adsorbed CF2 on Ge(111):H with every surface Ge site bearing one H (coverage 0.80 per nm², reacted: CHF2 (with H from the surface, on Ge)) was studied in HSE06-D3//r2SCAN+rVV10 (remark: not checked against measurements; other products may be lower), where its adsorption energy of the reacted state relative to the gas-phase molecule (negative if exothermic) equals -2.71 eV.
An O atom (bonded to 2 Ga and 2 Zn; to 2 Ga and 1 Zn without the defect; 2.49 Å from the defect) at an O vacancy holding one H (charge -1; as H on metal; the missing O was bonded to 2 Ga and 1 Zn; nearest metals Zn at 1.7 Å, Ga at 1.9 Å, Zn at 2.5 Å, Zn at 3.0 Å and Ga at 3.1 Å) in amorphous Ga-Zn-O with Ga:Zn = 1:1 was studied in HSE06 on r2SCAN geometries (remark: such values missed their lab check; a learned potential made the glass; metals trap two of the electrons; includes a lasting rearrangement of the glass), where its NQCC C_Q for ¹⁷O equals 1.86 MHz.
a supported Al cluster (2 atoms) on clean TiO2(110) in the rutile structure (lowest-lying isomer found, unreacted with the support) was studied in HSE06+D3(BJ)//r2SCAN+rVV10 (remark: the same calculation in r2SCAN+rVV10 missed its lab check; an atom lies within the surface; the lowest form lies wholly beneath the top layer; depends on the slab's thickness), where its energy released per atom on forming the adsorbed cluster from free gas-phase atoms (positive if exothermic) equals 5.18 eV.
Within RPBE at r2SCAN's lattice, a gallium vacancy defect paired with substitutional aluminum on the gallium site (VGa–AlGa) in gallium(III) nitride (GaN) (q = -1, point group C1) is found to have a shortest Al–N bond length at the defect of 1.822 Å.
An O atom (of a hydroxyl; neighbours Zn at 2.05 Å (which has 4 O), In at 2.21 Å (6 O), Zn at 2.30 Å (5 O); H at 0.996 Å; 1.0 Å from the defect) at interstitial H (charge +1; as a hydroxyl; nearest metals Zn at 2.4 Å, In at 2.7 Å, In at 2.7 Å, Zn at 2.8 Å and In at 2.9 Å) in amorphous In-Zn oxide (In:Zn = 2:1) (1 eV broadening, energy scale calibrated to ZnO's measured peak) was studied in r2SCAN with a full core hole (remark: such values missed their lab check; a learned potential made the glass; includes a lasting rearrangement of the glass), where its oxygen K-edge photoabsorption onset (defined by σ reaching 0.25 Mb) equals 533.55 eV, its center of gravity of the O K-edge absorption from 528 to 548 eV equals 539.16 eV, its energy of the 1st of 2 peaks in the oxygen K-edge X-ray absorption spectrum equals 536.0 eV and its energy of the 2nd of 2 peaks in the O K-edge XANES equals 539.0 eV.
Within r2SCAN, interstitial oxygen in amorphous indium gallium zinc oxide (In:Ga:Zn = 2:1:3) (charge -2, as an oxide ion, with O bonded to Ga at 2.00 Å, In at 2.16 Å, In at 2.22 Å, Zn at 2.40 Å, In at 2.50 Å) (remark: a learned potential made the glass; a lower form exists) is found to have a highest harmonic vibrational frequency of the defect atoms (host fixed) of 535 cm⁻¹ and a net charge on that O (Bader partitioning) of -1.32 e.
hydrogen interstitial (H_i) in amorphous In-Sn oxide with In:Sn = 5:1 (charge state -1, hydroxyl group, O–Sn bonds 2.16 and 2.27 Å, O–In bond 2.24 Å, nearest H···O contact 1.66 Å) was studied in r2SCAN (remark: a learned potential made the glass; this method's wavenumbers just missed their lab check), where its O-H stretching mode frequency (harmonic) equals 3047 cm⁻¹, its O-H bond length equals 1.000 Å and its Bader net charge on hydrogen equals 0.63 e.
A sulfur interstitial (S_i) in tantalum disilicide (TaSi2) [P6222, No. 180] (S on the Si site with the host atom pushed off it, p(S2) = 1 bar, assuming no compound formation) was studied in PBEsol on rescaled r2SCAN geometries (remark: not checked against measurements), where its log₁₀ solubility of S (S/host atomic ratio) at 100 °C equals -60.7, its log₁₀ solubility of S (S/host atomic ratio) at 400 °C equals -35.7 and its log₁₀ solubility of S (S/host atomic ratio) at 800 °C equals -24.1.